DFT results

Formula & Symmetry & Case & Method & Remark & Result \\
\hline
Sr2NbHfO6 & P4/mmm, tetragonal & - & MACE-MPA-0 (machine-learned potential) & - & formation energy per atom -3.20 eV/atom \\
InBNSb & P3m1, trigonal & - & rev-vdW-DF2 & - & atomic volume 16.8 Å3/atom \\
MgCd2SeTe2 & P3m1, trigonal & - & DFT-PBE & - & average electron effective mass 0.08 mₑ \\
Mg3Cd4HgSe8 & Pm, monoclinic & -2% biaxial strain in the (010) plane & SevenNet-0 (machine-learned potential) & - & atomic volume 28.4 Å3/atom \\
ordered Mg0.75Zn0.25Se & Cm, monoclinic & - & DFT (LDA) & - & hole effective mass (harmonic mean over directions) 0.392 mₑ \\
ReSTe & P63mc & - & rev-vdW-DF2 & - & electronic density of states near the Fermi level (within about 0.2 eV) 0.771 states/eV per atom \\
ordered Sn0.5Si0.5O2 & Cc, monoclinic & -1.2% uniaxial strain along [010] & DFT (r2SCAN) & - & distance from silicon to the furthest atom in its first coordination sphere 1.639 Å; average transverse strain 0.092 % \\
InGa3Se3S & P3m1 & -2.4% biaxial strain in the (0001) plane & PBE+D3(BJ) & - & lattice parameter along the a axis 3.703 Å; unit-cell edge length c 16.24 Å; ρ_calc 5.108 g cm⁻³; mean nearest-neighbour distance 2.463 Å; shortest Ga nearest-neighbour distance 2.440 Å; distance from gallium to the furthest atom in its first coordination sphere 2.619 Å \\
HfTi2VO8 & Pmmm, orthorhombic & -2% uniaxial strain along [001] & DFT-PBE & - & lattice parameter along the a axis 3.062 Å; cell parameter along the b axis 6.569 Å; unit-cell edge length c 6.502 Å; ρ_calc 5.753 g cm⁻³; mean nearest-neighbour distance 1.966 Å; shortest O nearest-neighbour distance 1.914 Å \\
rutile VO2 & P42/mnm & spins alternating (001) planes & DFT-PBEsol & - & magnetic moment per atom 0.00 μB/atom \\
BaPbZrSnO6 & Pmm2, orthorhombic & - & DFT-PBEsol & - & atomic volume 14.2 Å3/atom \\
SiPI & Ima2, orthorhombic & - & PBE+D3(BJ) & doubtful: the gap is so narrow that the bands may be inverted & hole effective mass (harmonic mean over directions) 0.857 mₑ \\
PdSe2 & Pa-3 & -3% uniaxial strain along [111] & PW91 & - & electronic density of states near the Fermi level (within about 0.4 eV) 0.564 states/eV per atom \\
Cd2AsI & R-3m, rhombohedral & - & DFT-PBEsol & - & atomic volume 26.0 Å3/atom \\
Mg7MnAs4 & P-42m, tetragonal & at 1 GPa & DFT (r2SCAN) & - & magnetic moment per atom 0.26 μB/atom \\
AlBi2FeO6 & R3 & - & PET-OMat-S (machine-learned potential) & - & second-order elastic constant C44 47.13 GPa; ν_VRH 0.294; longitudinal wave speed cL in a polycrystal 4.809 km s⁻¹; transverse wave speed cT in a polycrystalline solid 2.597 km s⁻¹; Debye characteristic temperature from elastic data 375.4 K \\